When Mg on C's site next to a vacancy of C in C in Fd-3m (charge -1, spin 3/2, about C2h symmetry) is calculated with r2SCAN on HSE06 geometries (remark: the ground state is unsure), the net unpaired spin on all carbon atoms combined is 2.89 electrons and the net unpaired spin on all magnesium atoms combined is 0.11 electrons.